Relaxed structures from a DFT study of Re on Bi's site in BiSbTe3 (P2/m)

They can include metastable forms and reference structures, such as a clean host or a free molecule. Learned potentials proposed many of the starting structures, and made any amorphous part.

A periodic cell (Bi9ReSb10Te30, charge +4), relaxed in r2SCAN+rVV10:
50
Lattice="-7.5259 8.6777 0.0044 5.0161 4.3389 10.3884 2.5098 8.6777 -10.3928" pbc="T T T"
Sb 1.275 10.814 -8.379
Bi -2.506 12.997 -8.406
Te -3.649 15.471 -6.944
Te 0.093 8.675 -6.692
Te 0.106 12.971 -6.733
Te 2.476 8.68 -3.764
Te -1.208 15.15 -3.76
Te -1.212 6.524 -3.744
Te -1.2 10.845 -3.746
Te 2.464 13.049 -3.709
Te -5.127 12.967 -3.633
Bi -2.48 13.027 -2.06
Bi 4.987 12.958 -2.114
Bi -2.503 17.356 -2.056
Sb 1.247 6.516 -1.981
Bi -2.475 8.673 -2.028
Sb -6.258 10.788 -2.004
Sb 1.26 10.818 -2.022
Sb 1.214 15.181 -1.947
Te -0.02 4.399 0.012
Te 0.01 8.684 0.006
Te 3.79 10.862 0.021
Te -0.003 12.947 0.032
Te -3.756 15.18 0.034
Te 0.006 17.348 0.018
Te 3.778 15.165 0.055
Te -3.94 6.738 0.196
Te -3.901 10.597 0.236
Te -7.266 8.683 0.299
Sb -1.27 6.457 1.937
Re -5.068 8.68 1.879
Bi 2.578 4.372 1.993
Sb -1.26 10.894 2.011
Sb 6.253 10.868 2.008
Sb -1.223 15.244 2.041
Bi 2.473 8.687 2.05
Bi 2.46 13.012 2.08
Te -2.829 8.651 3.366
Te 1.413 1.882 3.462
Te 1.163 6.486 3.716
Te 5.124 8.723 3.72
Te -2.44 13.008 3.721
Te 1.13 10.813 3.784
Te 1.219 15.224 3.779
Te -3.706 10.817 6.579
Te 3.828 6.545 6.655
Te -0.118 8.673 6.734
Te -0.07 13.06 6.668
Sb -1.247 10.851 8.316
Bi 2.555 8.668 8.36

A periodic cell (Bi9ReSb10Te30, charge +2), relaxed in r2SCAN+rVV10:
50
Lattice="-7.5259 8.6777 0.0044 5.0161 4.3389 10.3884 2.5098 8.6777 -10.3928" pbc="T T T"
Sb 1.293 10.811 -8.404
Bi -2.474 12.992 -8.404
Te -3.647 15.451 -6.998
Te 0.095 8.661 -6.69
Te 0.113 12.963 -6.725
Te -1.205 10.862 -3.753
Te -1.21 6.529 -3.748
Te 2.451 8.692 -3.743
Te 2.479 13.023 -3.694
Te -1.217 15.155 -3.743
Te -5.116 12.987 -3.636
Bi -2.495 13.019 -2.055
Bi 5.011 12.964 -2.089
Sb 1.245 6.522 -1.992
Bi -2.497 8.686 -2.02
Sb 1.262 10.817 -1.995
Bi -2.502 17.336 -2.043
Sb -6.3 10.832 -1.928
Sb 1.237 15.176 -1.914
Te -0.011 4.37 -0.011
Te 3.775 6.533 0.008
Te 0.005 8.689 0.009
Te 3.753 10.862 0.006
Te 0.009 12.996 0.016
Te 3.793 15.162 0.003
Te 0.009 17.347 0.001
Te -3.893 6.753 0.203
Te -7.269 8.656 0.246
Te -3.916 10.614 0.202
Re -5.08 8.657 1.863
Bi 2.552 4.364 2.012
Sb -1.28 6.477 1.97
Sb -1.282 10.872 2.041
Sb 6.228 10.861 2.013
Sb -1.224 15.229 2.021
Bi 2.465 8.674 2.057
Bi 2.462 13.011 2.063
Te -2.825 8.626 3.359
Te 1.428 1.884 3.454
Te 5.124 8.704 3.72
Te -2.425 13.016 3.729
Te 1.178 6.481 3.769
Te 1.131 10.827 3.786
Te 1.225 15.23 3.766
Te 3.792 6.551 6.639
Te -3.669 10.82 6.599
Te -0.104 8.688 6.697
Te -0.086 13.068 6.712
Bi 2.541 8.677 8.334
Sb -1.239 10.825 8.329

A periodic cell (Bi9ReSb10Te30, charge +2, atomic moments summing to 1.8 μB), relaxed in r2SCAN+rVV10:
50
Lattice="-7.5259 8.6777 0.0044 5.0161 4.3389 10.3884 2.5098 8.6777 -10.3928" pbc="T T T"
Sb 1.294 10.815 -8.39
Bi -2.504 13.026 -8.375
Te -3.666 15.463 -6.94
Te 0.078 8.663 -6.695
Te 0.105 12.987 -6.702
Te -1.207 6.514 -3.751
Te -1.198 10.852 -3.766
Te 2.439 8.667 -3.715
Te -5.114 12.998 -3.664
Te 2.473 13.009 -3.706
Te -1.207 15.166 -3.749
Bi -2.481 13.037 -2.077
Bi 4.994 12.965 -2.095
Sb 1.247 6.5 -1.976
Bi -2.483 8.674 -2.039
Sb -6.28 10.829 -1.98
Sb 1.25 10.793 -1.999
Bi -2.505 17.336 -2.03
Sb 1.255 15.173 -1.924
Te -0.009 4.355 0.005
Te 0.01 8.686 -0.001
Te 3.763 10.859 0.001
Te -0.011 12.993 0.015
Te -3.755 15.175 0.018
Te 3.764 15.173 0.005
Te 0.012 17.34 -0.008
Te -3.888 6.715 0.162
Te -7.283 8.676 0.216
Te -3.893 10.631 0.203
Re -5.029 8.661 1.821
Bi 2.518 4.345 2.031
Sb -1.272 6.473 1.992
Sb -1.259 10.896 2.021
Sb 6.258 10.883 2
Sb -1.229 15.225 2.02
Bi 2.472 8.678 2.054
Bi 2.466 13.034 2.06
Te -2.795 8.666 3.375
Te 1.391 1.872 3.473
Te 5.125 8.711 3.707
Te -2.429 13.017 3.715
Te 1.168 6.494 3.775
Te 1.153 10.825 3.779
Te 1.212 15.222 3.781
Te 3.801 6.548 6.632
Te -3.687 10.819 6.613
Te -0.103 8.693 6.734
Te -0.08 13.043 6.702
Bi 2.539 8.665 8.343
Sb -1.258 10.839 8.376

A periodic cell (Bi9ReSb10Te30, atomic moments summing to 1.7 μB), relaxed in r2SCAN+rVV10:
50
Lattice="-7.5259 8.6777 0.0044 5.0161 4.3389 10.3884 2.5098 8.6777 -10.3928" pbc="T T T"
Sb 1.307 10.833 -8.413
Bi -2.491 13.031 -8.371
Te -3.63 15.471 -6.958
Te 0.106 8.667 -6.713
Te 0.116 12.993 -6.699
Te -1.215 6.515 -3.755
Te -1.221 10.84 -3.759
Te 2.432 8.69 -3.706
Te 2.481 12.99 -3.683
Te -5.098 13.055 -3.679
Te -1.214 15.151 -3.725
Bi -2.5 13.019 -2.062
Sb 1.248 6.507 -1.996
Bi -2.51 8.67 -2.023
Sb 1.252 10.803 -1.979
Bi 5.017 12.969 -2.041
Bi -2.496 17.329 -2.019
Sb -6.302 10.854 -1.941
Sb 1.268 15.156 -1.904
Te -0.004 4.336 -0.037
Te -0.001 8.688 0.011
Te 3.746 10.849 -0.001
Te -0.002 13.009 0.009
Te -3.757 15.183 0.011
Te 3.758 15.181 -0.015
Te 0.013 17.329 -0.002
Te -3.884 6.713 0.182
Te -7.298 8.688 0.154
Te -3.881 10.647 0.186
Re -5.025 8.681 1.814
Bi 2.5 4.341 2.019
Sb -1.268 6.486 1.997
Sb -1.263 10.862 2.035
Sb 6.295 10.879 1.997
Bi 2.477 13.025 2.048
Sb -1.23 15.206 2.01
Bi 2.472 8.674 2.057
Te -2.808 8.646 3.344
Te 1.392 1.883 3.449
Te 5.134 8.701 3.692
Te -2.444 13.007 3.71
Te 1.175 6.495 3.782
Te 1.177 10.827 3.789
Te 1.214 15.214 3.776
Te -3.687 10.829 6.642
Te 3.781 6.537 6.653
Te -0.117 8.678 6.716
Te -0.097 13.025 6.718
Bi 2.501 8.673 8.328
Sb -1.255 10.842 8.4

A periodic cell (Bi9ReSb10Te30, charge -2), relaxed in r2SCAN+rVV10 with forces of up to 0.15 eV/Å left:
50
Lattice="-7.5259 8.6777 0.0044 5.0161 4.3389 10.3884 2.5098 8.6777 -10.3928" pbc="T T T"
Sb 1.291 10.852 -8.369
Bi -2.55 13.023 -8.317
Te -3.599 15.502 -6.947
Te 0.107 8.671 -6.688
Te 0.104 13.008 -6.679
Te -1.251 6.503 -3.76
Te -1.22 10.86 -3.758
Te 2.422 8.708 -3.719
Te 2.499 12.983 -3.686
Te -5.09 13.102 -3.697
Te -1.23 15.155 -3.713
Bi -2.508 12.996 -2.059
Sb 1.235 6.487 -2.031
Bi -2.554 8.67 -1.996
Sb 1.279 10.807 -1.98
Bi 5.013 12.992 -1.987
Bi -2.503 17.305 -1.989
Sb -6.327 10.845 -1.888
Sb 1.275 15.155 -1.89
Te -0.009 4.33 -0.059
Te 3.763 6.532 -0.018
Te -0.018 8.699 0.02
Te 3.733 10.839 0.007
Te 0 13.037 0.004
Te 3.749 15.169 -0.029
Te 0.009 17.344 -0.016
Te -7.301 8.707 0.145
Te -3.882 6.731 0.2
Te -3.896 10.629 0.222
Re -5.055 8.674 1.852
Bi 2.446 4.362 2.037
Sb -1.309 6.498 1.987
Sb -1.289 10.852 2.004
Sb -1.267 15.176 1.987
Bi 2.428 8.667 2.075
Sb 6.306 10.837 2.066
Bi 2.467 13.018 2.052
Te -2.861 8.658 3.329
Te 1.419 1.853 3.421
Te 5.129 8.684 3.708
Te -2.465 13.014 3.693
Te 1.139 6.5 3.809
Te 1.173 10.83 3.802
Te 1.188 15.2 3.792
Te 3.758 6.539 6.7
Te -0.155 8.697 6.702
Te -3.682 10.851 6.652
Te -0.117 13.024 6.723
Bi 2.444 8.699 8.36
Sb -1.295 10.858 8.406

A periodic cell (Bi9ReSb10Te30, charge -1, atomic moments summing to 0.9 μB), relaxed in r2SCAN+rVV10 with forces of up to 0.24 eV/Å left:
50
Lattice="-7.5259 8.6777 0.0044 5.0161 4.3389 10.3884 2.5098 8.6777 -10.3928" pbc="T T T"
Sb 1.293 10.837 -8.395
Bi -2.5 13.023 -8.364
Te -3.632 15.47 -6.966
Te 0.099 8.667 -6.702
Te 0.118 13.012 -6.685
Te -1.213 6.511 -3.763
Te -1.215 10.847 -3.765
Te 2.442 8.691 -3.73
Te 2.504 12.969 -3.699
Te -5.092 13.061 -3.676
Te -1.223 15.153 -3.734
Bi -2.484 13.01 -2.054
Sb 1.247 6.506 -2.005
Bi -2.526 8.675 -2.022
Sb 1.272 10.803 -1.989
Bi 5.042 12.978 -2.025
Bi -2.489 17.32 -2.011
Sb -6.304 10.861 -1.917
Sb 1.289 15.148 -1.905
Te 0.015 4.32 -0.056
Te -0.001 8.689 0.004
Te 3.732 10.847 -0.005
Te 0.007 13.02 -0.002
Te -3.752 15.201 -0.006
Te 3.755 15.173 -0.036
Te 0.007 17.321 -0.005
Te -3.873 6.721 0.178
Te -7.315 8.688 0.172
Te -3.88 10.641 0.182
Re -5.022 8.68 1.847
Bi 2.502 4.354 2.021
Sb -1.269 6.496 1.989
Sb -1.264 10.853 2.023
Sb 6.289 10.871 2.003
Bi 2.473 13.026 2.039
Sb -1.236 15.199 2.002
Bi 2.465 8.675 2.05
Te 1.401 1.884 3.425
Te -2.814 8.644 3.371
Te 5.134 8.68 3.702
Te -2.446 13 3.712
Te 1.16 6.491 3.788
Te 1.176 10.823 3.789
Te 1.205 15.21 3.788
Te -3.682 10.835 6.636
Te 3.767 6.541 6.665
Te -0.124 8.694 6.707
Te -0.104 13.006 6.706
Bi 2.492 8.694 8.351
Sb -1.263 10.856 8.411

A periodic cell (Bi9ReSb10Te30, charge +1, atomic moments summing to 2.5 μB), relaxed in r2SCAN+rVV10:
50
Lattice="-7.5259 8.6777 0.0044 5.0161 4.3389 10.3884 2.5098 8.6777 -10.3928" pbc="T T T"
Sb 1.306 10.825 -8.4
Bi -2.501 13.032 -8.367
Te -3.647 15.478 -6.948
Te 0.094 8.658 -6.707
Te 0.113 12.991 -6.703
Te -1.21 10.847 -3.76
Te -1.211 6.511 -3.748
Te 2.44 8.673 -3.697
Te -5.103 13.036 -3.666
Te 2.478 12.997 -3.693
Te -1.206 15.152 -3.717
Bi -2.486 13.023 -2.056
Bi 4.998 12.97 -2.052
Sb 1.249 6.509 -1.974
Bi -2.494 8.673 -2.035
Sb -6.284 10.846 -1.986
Sb 1.248 10.8 -1.989
Bi -2.502 17.335 -2.006
Sb 1.259 15.167 -1.919
Te -0.015 4.347 -0.006
Te 0.002 8.688 0.005
Te 3.756 10.854 0.004
Te -0.004 12.997 0.013
Te -3.757 15.175 0.021
Te 3.768 15.177 0.009
Te 0.019 17.333 -0.002
Te -3.889 6.708 0.16
Te -7.3 8.677 0.181
Te -3.885 10.648 0.176
Re -5.028 8.678 1.78
Bi 2.508 4.341 2.026
Sb -1.275 6.486 1.984
Sb -1.263 10.874 2.012
Sb 6.282 10.873 1.996
Sb -1.23 15.213 2.017
Bi 2.478 8.68 2.057
Bi 2.477 13.032 2.054
Te -2.803 8.669 3.379
Te 1.392 1.877 3.469
Te 5.128 8.695 3.699
Te -2.439 13.01 3.706
Te 1.166 6.498 3.764
Te 1.163 10.83 3.778
Te 1.215 15.219 3.778
Te 3.791 6.533 6.644
Te -3.693 10.823 6.644
Te -0.117 8.678 6.719
Te -0.091 13.039 6.698
Bi 2.527 8.661 8.332
Sb -1.258 10.839 8.374

A periodic cell (Bi9ReSb10Te30, charge +3, atomic moments summing to 1 μB), relaxed in r2SCAN+rVV10:
50
Lattice="-7.5259 8.6777 0.0044 5.0161 4.3389 10.3884 2.5098 8.6777 -10.3928" pbc="T T T"
Sb 1.288 10.805 -8.377
Bi -2.515 13.013 -8.391
Te -3.657 15.454 -6.942
Te 0.08 8.671 -6.691
Te 0.118 12.957 -6.722
Te -1.191 10.856 -3.753
Te -1.185 6.529 -3.75
Te 2.456 8.675 -3.724
Te 2.476 13.02 -3.711
Te -1.2 15.153 -3.746
Te -5.115 12.981 -3.632
Bi -2.477 13.028 -2.051
Bi 4.99 12.977 -2.103
Sb 1.254 6.518 -1.968
Bi -2.465 8.678 -2.026
Sb -6.26 10.806 -2.001
Sb 1.262 10.805 -2.007
Bi -2.505 17.353 -2.037
Sb 1.236 15.173 -1.934
Te -0.004 4.362 0.012
Te 0.015 8.68 0.009
Te 3.788 10.865 0.011
Te 0.009 12.988 0.02
Te -3.741 15.19 0.019
Te 3.801 15.177 0.032
Te 0.016 17.346 0.015
Te -3.898 6.722 0.176
Te -3.893 10.621 0.199
Te -7.267 8.668 0.275
Re -5.058 8.663 1.833
Bi 2.544 4.349 2.008
Sb -1.265 6.458 1.964
Sb -1.267 10.889 2.014
Sb 6.25 10.866 2.024
Sb -1.218 15.228 2.018
Bi 2.477 8.676 2.058
Bi 2.456 13.028 2.065
Te -2.807 8.649 3.361
Te 1.415 1.878 3.471
Te 5.125 8.697 3.715
Te -2.432 13.008 3.71
Te 1.164 6.489 3.754
Te 1.14 10.822 3.773
Te 1.215 15.219 3.78
Te 3.82 6.544 6.622
Te -3.679 10.832 6.604
Te -0.095 8.694 6.726
Te -0.052 13.049 6.679
Bi 2.569 8.665 8.336
Sb -1.226 10.844 8.322

A periodic cell (Bi19ReSb20Te60, charge +2, atomic moments summing to 1.8 μB), relaxed in r2SCAN+rVV10:
100
Lattice="10.0357 4.3389 -10.3972 -2.5098 13.0166 10.3928 12.5419 4.3389 10.384" pbc="T T T"
Te 11.394 6.2 -6.968
Te 7.591 4.32 -6.719
Te 13.869 6.507 -3.778
Te 9.971 4.336 -3.713
Te 6.311 6.465 -3.738
Te 9.973 8.667 -3.707
Bi 5.037 4.336 -2.038
Sb 8.789 6.496 -2.005
Sb 16.268 6.482 -1.991
Bi 12.544 8.654 -2.039
Sb 8.746 10.835 -1.996
Te 7.513 4.329 0.009
Te 3.759 6.491 0.002
Te 11.272 6.502 -0.004
Te 7.527 8.67 -0.014
Te 15.046 8.685 0
Te 11.28 10.849 -0.026
Te 18.818 10.852 -0.003
Te 7.518 13.011 -0.039
Te 3.631 1.966 0.165
Te 11.161 15.401 0.157
Te 7.761 17.361 0.165
Re 10.014 17.354 1.765
Bi 2.505 4.344 2.008
Bi 10.015 4.332 2.03
Sb 6.286 6.524 1.992
Sb 13.808 6.504 1.984
Bi 2.494 8.676 2.028
Bi 10.02 8.682 2.025
Bi 17.535 8.668 2.025
Sb 13.804 10.834 1.998
Sb 21.33 10.826 1.955
Sb 6.291 10.859 1.974
Bi 10.028 13.015 1.988
Bi 17.552 13.02 2.043
Sb 6.273 15.212 1.959
Sb 13.775 15.164 1.971
Te 12.222 17.353 3.348
Te 8.876 15.474 3.402
Te 5.082 4.341 3.673
Te 8.715 6.512 3.745
Te 16.233 6.494 3.738
Te 5.086 8.698 3.677
Te 12.608 8.662 3.678
Te 16.235 10.832 3.742
Te 8.714 10.875 3.737
Te 5.111 13.041 3.652
Te 12.594 13.013 3.672
Te 20.173 12.97 3.679
Te 16.187 15.196 3.736
Te 1.18 6.495 3.756
Te 3.824 10.862 6.638
Te 11.354 10.856 6.628
Te 3.827 15.188 6.643
Te 11.346 15.196 6.616
Te 18.859 15.164 6.61
Te 7.459 4.373 6.731
Te 3.824 6.54 6.672
Te 11.356 6.513 6.65
Te -0.086 8.707 6.713
Te 7.449 8.695 6.711
Te 14.987 8.662 6.718
Te 7.46 13.045 6.689
Te 14.975 13.006 6.692
Te 14.945 17.371 6.685
Bi 10.015 4.329 8.33
Bi 2.517 8.673 8.341
Bi 2.524 13.019 8.348
Bi 10.044 13.018 8.339
Bi 10.037 17.345 8.337
Bi 17.55 17.334 8.339
Sb 6.27 6.546 8.444
Sb 13.774 6.512 8.374
Bi 10.038 8.697 8.36
Sb -1.268 10.847 8.388
Sb 13.767 10.846 8.402
Sb 6.26 10.873 8.393
Bi 17.553 13.013 8.357
Sb 6.27 15.179 8.399
Sb 13.77 15.175 8.37
Te 4.996 8.705 10.394
Te 12.528 8.668 10.378
Te 8.771 10.85 10.384
Te 5.006 13.024 10.379
Te 12.536 13.007 10.382
Te 8.774 15.186 10.381
Te 16.298 15.178 10.367
Te 12.544 17.352 10.376
Te 16.306 19.52 10.362
Sb 3.738 15.209 12.348
Sb 11.306 10.844 12.375
Bi 7.495 13.017 12.402
Sb 11.294 15.176 12.377
Bi 15.036 17.362 12.401
Te 10.088 13.001 14.067
Te 6.147 15.165 14.122
Te 13.729 15.188 14.123
Te 10.099 17.34 14.068
Te 8.851 15.19 17.037
Te 12.475 17.361 17.081

A periodic cell (Bi19ReSb20Te60, charge +3, atomic moments summing to 1.1 μB), relaxed in r2SCAN+rVV10:
100
Lattice="10.0357 4.3389 -10.3972 -2.5098 13.0166 10.3928 12.5419 4.3389 10.384" pbc="T T T"
Te 11.402 6.187 -6.994
Te 7.593 4.315 -6.731
Te 13.877 6.498 -3.796
Te 9.972 4.335 -3.725
Te 6.313 6.464 -3.748
Te 9.974 8.67 -3.723
Bi 12.554 8.654 -2.057
Bi 5.051 4.338 -2.049
Sb 8.797 6.504 -2.031
Sb 16.273 6.468 -2.008
Sb 8.747 10.829 -1.999
Te 7.534 13.01 -0.054
Te 7.506 4.322 0.007
Te 3.766 6.489 0.004
Te 11.278 6.497 -0.018
Te 7.528 8.665 -0.026
Te 15.049 8.687 -0.011
Te 11.29 10.845 -0.048
Te 11.176 15.402 0.14
Te 3.63 1.955 0.154
Te 7.779 17.355 0.162
Re 10.008 17.349 1.731
Sb 6.305 10.851 1.945
Bi 2.514 4.345 2.004
Bi 10.03 4.331 2.024
Sb 6.293 6.519 1.989
Sb 13.812 6.508 1.97
Bi 2.509 8.679 2.031
Bi 10.033 8.678 2.008
Bi 17.53 8.671 2.012
Sb 13.803 10.83 1.982
Sb 21.328 10.817 1.95
Bi 10.034 13.004 1.973
Bi 17.555 13.017 2.031
Sb 6.274 15.209 1.955
Sb 13.785 15.154 1.956
Te 12.21 17.344 3.312
Te 8.89 15.472 3.383
Te 5.127 13.048 3.626
Te 5.093 4.331 3.658
Te 8.733 6.512 3.738
Te 16.235 6.493 3.723
Te 5.109 8.7 3.668
Te 12.614 8.665 3.662
Te 16.233 10.829 3.728
Te 8.72 10.868 3.717
Te 20.199 12.946 3.667
Te 12.593 13.015 3.652
Te 16.189 15.189 3.73
Te 1.188 6.487 3.75
Te 3.836 6.533 6.648
Te 11.378 6.516 6.643
Te 3.835 10.856 6.618
Te 11.358 10.863 6.627
Te 3.836 15.193 6.627
Te 11.345 15.198 6.596
Te 18.863 15.161 6.596
Te 7.458 4.371 6.715
Te 14.979 8.64 6.733
Te -0.085 8.701 6.697
Te 7.475 8.689 6.699
Te 7.47 13.05 6.671
Te 14.972 12.991 6.683
Te 14.957 17.367 6.665
Bi 10.005 4.331 8.301
Bi 2.53 8.66 8.312
Bi 2.541 13.015 8.319
Bi 10.044 13.03 8.329
Bi 17.549 13.012 8.343
Bi 10.034 17.341 8.324
Bi 17.554 17.327 8.328
Sb 6.281 6.54 8.427
Sb 13.788 6.5 8.363
Bi 10.052 8.705 8.359
Sb -1.257 10.843 8.359
Sb 6.279 10.868 8.372
Sb 13.763 10.852 8.414
Sb 6.272 15.17 8.385
Sb 13.774 15.175 8.353
Te 8.789 6.507 10.382
Te 5.001 8.703 10.373
Te 12.54 8.659 10.381
Te 8.78 10.849 10.372
Te 5.009 13.015 10.361
Te 12.55 13.001 10.378
Te 8.779 15.185 10.376
Te 16.298 15.174 10.355
Te 12.552 17.351 10.364
Te 16.32 19.527 10.357
Sb 3.746 15.209 12.326
Sb 11.321 10.843 12.358
Bi 7.502 13.006 12.384
Sb 11.292 15.173 12.375
Bi 15.032 17.358 12.386
Te 10.09 12.993 14.054
Te 6.137 15.153 14.096
Te 13.73 15.19 14.119
Te 10.102 17.335 14.06
Te 8.864 15.191 17.028
Te 12.478 17.363 17.063

A periodic cell (Bi19ReSb20Te60, charge +1, atomic moments summing to 2.5 μB), relaxed in r2SCAN+rVV10:
100
Lattice="10.0357 4.3389 -10.3972 -2.5098 13.0166 10.3928 12.5419 4.3389 10.384" pbc="T T T"
Te 11.397 6.199 -6.952
Te 7.604 4.329 -6.7
Te 9.968 4.336 -3.684
Te 6.315 6.468 -3.725
Te 13.87 6.511 -3.744
Te 9.972 8.629 -3.688
Bi 5.037 4.347 -2.028
Sb 8.781 6.492 -1.97
Sb 16.277 6.489 -1.969
Bi 12.544 8.658 -2.009
Sb 8.752 10.826 -1.982
Te 7.502 4.329 0.029
Te 3.758 6.493 0.023
Te 11.274 6.505 0.021
Te 7.519 8.673 0.011
Te 15.049 8.686 0.02
Te 11.283 10.857 -0.001
Te 18.813 10.856 0.017
Te 7.512 13.001 -0.024
Te 15.048 13.04 0.013
Te 3.633 1.97 0.172
Te 11.16 15.39 0.16
Te 7.753 17.352 0.17
Re 10.022 17.352 1.768
Bi 2.504 4.334 2.031
Sb 6.277 6.514 2.021
Sb 13.804 6.505 2.013
Bi 10.011 8.686 2.05
Bi 17.54 8.674 2.045
Sb 13.802 10.841 2.015
Sb 21.344 10.827 1.983
Sb 6.279 10.855 2.007
Bi 10.025 13.015 2.011
Sb 6.282 15.204 1.978
Sb 13.766 15.185 1.992
Bi 10 4.326 2.06
Bi 2.489 8.667 2.059
Bi 17.543 13.025 2.061
Te 8.885 15.486 3.429
Te 12.224 17.355 3.398
Te 5.079 4.344 3.707
Te 5.081 8.696 3.711
Te 12.603 8.684 3.704
Te 5.111 13.046 3.696
Te 12.593 13.028 3.692
Te 20.157 12.986 3.703
Te 1.173 6.479 3.781
Te 8.71 6.522 3.777
Te 16.232 6.507 3.767
Te 16.227 10.848 3.772
Te 8.705 10.886 3.768
Te 16.182 15.208 3.768
Te 11.353 10.849 6.647
Te 3.826 10.855 6.647
Te 11.347 15.191 6.639
Te 18.867 15.16 6.63
Te 7.473 4.349 6.736
Te 3.82 6.527 6.675
Te 11.359 6.502 6.661
Te -0.075 8.677 6.725
Te 7.451 8.681 6.723
Te 14.976 8.66 6.725
Te 7.469 13.042 6.702
Te 14.971 13.005 6.71
Te 3.824 15.179 6.652
Te 14.936 17.353 6.695
Bi 10.013 4.34 8.362
Sb 13.776 6.51 8.39
Bi 2.531 8.664 8.352
Bi 10.04 8.698 8.379
Sb -1.275 10.838 8.397
Sb 6.269 10.868 8.408
Sb 13.767 10.853 8.421
Bi 2.521 13.018 8.355
Bi 10.044 13.028 8.369
Bi 17.552 13.021 8.379
Sb 6.267 15.184 8.413
Sb 13.765 15.181 8.395
Bi 17.547 17.338 8.354
Bi 10.04 17.352 8.368
Sb 6.272 6.536 8.462
Te 12.534 8.674 10.401
Te 8.769 10.85 10.405
Te 5.007 13.024 10.399
Te 12.535 13.008 10.411
Te 8.77 15.188 10.408
Te 16.293 15.177 10.397
Te 12.541 17.356 10.406
Te 16.305 19.523 10.393
Sb 11.296 10.841 12.402
Bi 7.491 13.017 12.436
Sb 3.732 15.189 12.377
Sb 11.288 15.178 12.41
Bi 15.04 17.355 12.437
Te 10.087 13.014 14.098
Te 10.089 17.354 14.096
Te 6.146 15.167 14.162
Te 13.725 15.188 14.16
Te 8.841 15.188 17.049
Te 12.466 17.352 17.088

A periodic cell (Bi19ReSb20Te60, atomic moments summing to 1.7 μB), relaxed in r2SCAN+rVV10:
100
Lattice="10.0357 4.3389 -10.3972 -2.5098 13.0166 10.3928 12.5419 4.3389 10.384" pbc="T T T"
Te 11.407 6.191 -6.946
Te 7.605 4.332 -6.71
Te 13.861 6.519 -3.753
Te 9.97 4.339 -3.683
Te 6.316 6.463 -3.723
Te 9.971 8.638 -3.689
Bi 5.031 4.338 -2.022
Sb 8.77 6.476 -1.952
Sb 16.304 6.502 -1.96
Bi 12.543 8.662 -2.022
Sb 8.769 10.818 -1.996
Te 7.522 4.344 0.012
Te 3.763 6.492 0.021
Te 11.278 6.507 0.021
Te 7.527 8.678 0.006
Te 15.043 8.686 0.018
Te 11.289 10.862 -0.003
Te 18.812 10.857 0.011
Te 7.515 13.003 -0.021
Te 3.652 1.963 0.182
Te 11.177 15.397 0.166
Te 7.755 17.355 0.172
Re 10.024 17.348 1.772
Bi 2.506 4.316 2.039
Sb 6.284 6.509 2.019
Sb 13.809 6.505 2.01
Bi 10.021 8.693 2.043
Bi 17.546 8.673 2.033
Sb 13.809 10.85 2.007
Sb 21.364 10.819 1.985
Sb 6.286 10.858 2.007
Bi 10.026 13.03 2.01
Sb 6.308 15.201 1.981
Sb 13.78 15.201 1.999
Bi 10.001 4.322 2.063
Bi 2.491 8.662 2.058
Bi 17.551 13.027 2.063
Te 8.892 15.496 3.433
Te 12.214 17.359 3.387
Te 5.085 4.34 3.708
Te 5.086 8.69 3.709
Te 12.61 8.691 3.703
Te 5.127 13.041 3.707
Te 12.597 13.043 3.688
Te 20.166 12.993 3.713
Te 1.185 6.479 3.788
Te 8.716 6.526 3.776
Te 16.242 6.51 3.763
Te 16.233 10.847 3.768
Te 8.709 10.889 3.765
Te 16.198 15.217 3.776
Te 3.838 10.857 6.648
Te 11.358 10.85 6.645
Te 11.353 15.193 6.632
Te 18.874 15.155 6.625
Te 7.49 4.345 6.747
Te 3.823 6.532 6.673
Te 11.367 6.501 6.666
Te -0.063 8.685 6.722
Te 7.455 8.679 6.727
Te 14.98 8.658 6.728
Te 7.478 13.045 6.701
Te 14.973 13.006 6.707
Te 3.832 15.178 6.651
Te 14.943 17.351 6.694
Bi 17.557 17.338 8.345
Bi 10.043 4.343 8.37
Sb 13.783 6.501 8.427
Bi 2.535 8.671 8.356
Bi 10.046 8.695 8.379
Sb -1.266 10.843 8.411
Sb 13.777 10.847 8.416
Sb 6.274 10.872 8.413
Bi 2.525 13.019 8.362
Bi 10.051 13.032 8.37
Bi 17.557 13.014 8.375
Sb 6.275 15.192 8.415
Sb 13.771 15.184 8.393
Bi 10.054 17.367 8.356
Sb 6.273 6.542 8.476
Te 5.025 8.697 10.405
Te 12.544 8.677 10.401
Te 8.78 10.855 10.412
Te 5.02 13.028 10.401
Te 12.54 13.011 10.413
Te 8.781 15.194 10.413
Te 16.297 15.178 10.395
Te 12.545 17.358 10.41
Te 16.289 19.522 10.372
Sb 11.305 10.837 12.419
Bi 7.5 13.021 12.444
Sb 3.745 15.171 12.403
Sb 11.299 15.181 12.407
Bi 15.056 17.357 12.435
Te 10.101 13.019 14.104
Te 10.096 17.358 14.097
Te 6.166 15.163 14.182
Te 13.735 15.192 14.159
Te 8.854 15.19 17.044
Te 12.466 17.354 17.097
